Sr2LiAuIn4 [Amm2]
functional: MACE-MPA-0 (machine-learned potential)
softest optical mode frequency at q = 0 (negative if unstable): 47.69 cm-1